formula & symmetry & case & theory & remark & smallest-magnitude principal value of the ⁶⁹Ga hyperfine tensor [MHz] & intermediate-magnitude principal value of the ⁶⁹Ga hyperfine tensor [MHz] & principal value of A(⁶⁹Ga) with the greatest magnitude [MHz] \\
\hline
GaN & - & pair made of a Mn-for-Ga substitution and a Cd-for-Ga substitution, charge 0, spin 3/2, about Cs symmetry, nucleus: Ga with 4 N at 1.89 to 2.01 Å, 3.24 Å from the atom with the most spin, mean of 2 alike & HSE & the isotropic part lacks core polarization & 23.2 & 23.5 & 27.7 \\
beta-Ga$_{2}$O$_{3}$ & #12 & pair made of a Ti-for-Ga substitution and a Ge-for-Ga substitution, charge +1, spin 1/2, on the Ga site with 4 O at a mean 1.84 Å and the Ga site with 6 O at a mean 2.00 Å, about C1 symmetry, nucleus: Ga with 4 O at 1.82 to 1.88 Å, 3.32 Å from the atom with the most spin & HSE & rough, as it's sensitive to the k-mesh; the isotropic part lacks core polarization & 42.9 & 43.3 & 47.1 \\
zinc-blende GaAs & F-43m & interstitial W, charge +3, spin 3/2, about Td symmetry, nucleus: Ga with 4 As at 2.37 to 2.53 Å and 1 W at 2.69 Å, 2.69 Å from the atom with the most spin, mean of 4 alike & HSE & the isotropic part lacks core polarization & -44.7 & -44.7 & -45.5 \\